First-principles data

Ta15Se28 (space group P321) by r2SCAN+rVV10 -> shear modulus 19 GPa, Young's modulus 52 GPa
RbTa$_{7}$Mo$_{2}$N$_{10}$ (rubidium tantalum molybdenum nitride) (space group P6$_{3}$/mmc, no. 194) by r2SCAN+rVV10 -> shear modulus 192 GPa, Young's modulus 475 GPa
3R-MoSe$_{2}$ by r2SCAN+rVV10 -> shear modulus 34 GPa, Young's modulus 83 GPa
FeGa(AsO$_{4}$)$_{2}$ (space group C2/m, no. 12) by r2SCAN+U -> shear modulus 61 GPa, Young's modulus 153 GPa
Ag$_{3}$Ir$_{4}$O$_{14}$ (silver iridium oxide) (space group R$\bar{3}$m, no. 166) by r2SCAN meta-GGA -> shear modulus 91 GPa, Young's modulus 231 GPa
Hf$_{2}$Ta$_{5}$W$_{2}$N$_{10}$ (hafnium tantalum tungsten nitride) (space group Pmm2, no. 25) by r2SCAN meta-GGA -> shear modulus 150 GPa, Young's modulus 379 GPa
InSiS$_{3}$ (space group R$\bar{3}$, no. 148) by r2SCAN+rVV10 -> shear modulus 21 GPa, Young's modulus 53 GPa
Mn$_{4}$Rh$_{3}$Pd$_{2}$Cd$_{3}$ intermetallic (space group P4/mmm, no. 123) by r2SCAN meta-GGA -> shear modulus 34 GPa, Young's modulus 92 GPa
In$_{5}$Se$_{7}$ (indium selenide) (space group R$\bar{3}$, no. 148) by r2SCAN+rVV10 -> shear modulus 19 GPa, Young's modulus 50 GPa
Zr$_{5}$AgIn$_{3}$ intermetallic (space group P6$_{3}$/mcm, no. 193) by r2SCAN meta-GGA -> shear modulus 56 GPa, Young's modulus 141 GPa
SrHf3N4 (space group R-3m) by r2SCAN meta-GGA -> shear modulus 150 GPa, Young's modulus 365 GPa
TaNi$_{5}$ intermetallic (space group Cmmm, no. 65) by r2SCAN meta-GGA -> shear modulus 98 GPa, Young's modulus 259 GPa
Ba39TcBi16O16 (space group I4/mmm) by r2SCAN+rVV10 -> shear modulus 18 GPa, Young's modulus 46 GPa
La7Hf (space group Fm-3m) by DFT-LDA -> shear modulus 20 GPa, Young's modulus 51 GPa
TlCaAl$_{3}$Si$_{5}$O$_{16}$ (space group P$\bar{1}$, no. 2) by r2SCAN+rVV10 -> shear modulus 35 GPa, Young's modulus 90 GPa
VWHg intermetallic (space group Pbcm, no. 57) by r2SCAN meta-GGA -> shear modulus 56 GPa, Young's modulus 147 GPa
BaIn$_{2}$Se$_{2}$ (barium indium selenide) (space group R$\bar{3}$m, no. 166) by r2SCAN+rVV10 -> shear modulus 19 GPa, Young's modulus 49 GPa
Y$_{6}$In$_{2}$O (yttrium indium oxide) (space group Fm$\bar{3}$m, no. 225) by r2SCAN meta-GGA -> shear modulus 32 GPa, Young's modulus 83 GPa
ScZr2VN4 (space group I4/mmm) by r2SCAN meta-GGA -> shear modulus 171 GPa, Young's modulus 415 GPa
RbNi$_{6}$In$_{3}$Sb$_{2}$ (rubidium nickel indium antimonide) (space group P$\bar{3}$m1, no. 164) by GGA-PBEsol -> shear modulus 21 GPa, Young's modulus 53 GPa
Ca5Mg4(AsO4)6 (space group I4122) by r2SCAN meta-GGA -> shear modulus 59 GPa, Young's modulus 150 GPa
InNbW3Se8 (space group P63/mmc) by r2SCAN meta-GGA -> shear modulus 24 GPa, Young's modulus 59 GPa
Pt$_{4}$Sn intermetallic (space group I4/m, no. 87) by r2SCAN meta-GGA -> shear modulus 28 GPa, Young's modulus 80.5 GPa
Ba$_{5}$B$_{18}$ (barium boride) (space group P4/mmm, no. 123) by r2SCAN+rVV10 -> shear modulus 56 GPa, Young's modulus 130 GPa